Calculated properties

At the r2SCAN-D4//ωB97X-D3(BJ) level, the gas-phase ion-pair formation e⁻ + CrO2(OH)(OiPr) → CrO2(OiPr)⁺ (rearranged) + OH⁻ + e⁻ (remark: not checked against measurements) shows a thermochemical onset at 0 K of 10.21 eV.
According to B2GP-PLYP-D3(BJ)//ωB97X-D3(BJ), the loss of Cl⁻ from Nb(CF3)Cl4 on gas-phase electron attachment to leave neutral Nb(CF3)Cl3 (remark: not checked against measurements) has a thermochemical onset at 0 K of -0.28 eV.
At the ωB97M-V//ωB97X-D3(BJ) level, the gas-phase dissociative electron attachment e⁻ + CoCl2(thf) → CoCl(thf) + Cl⁻ (thf: tetrahydrofuran) (remark: not checked against measurements) shows a thermochemical onset at 0 K of 0.24 eV.
At the PBE0-D3(BJ)//ωB97X-D3(BJ) level, the gas-phase dissociative electron attachment e⁻ + La(OH)(OiPr)2 → La(OH)(OiPr)⁻ + OiPr (remark: not checked against measurements) shows a thermochemical onset at 0 K of 3.95 eV.